## InGaZnO4 in a low-density amorphous state at 5.24 g/cm³, O atom (neighbours In at 2.05 Å (which has 4 O), In at 2.08 Å (5 O), In at 2.13 Å (6 O)), defect-free, quenched sample 8
DFT (r2SCAN) results
remark: not checked against measurements; a learned potential made the glass
initial-state oxygen 1s core-electron binding energy minus its mean value in the film without defects: -0.12 eV